Computed values

r2SCAN predicts that PtCu2Al6 [P-3m1, No. 164] (remark: doubtful: it includes the strain energy of another functional's geometry) has an E_f of -0.5 eV per atom.
PBEsol predicts that β-trigermanium tetranitride (-1.5% uniaxial strain along [0001]) (remark: doubtful) has a hole conductivity effective mass (directional harmonic mean) of 3.089 m₀.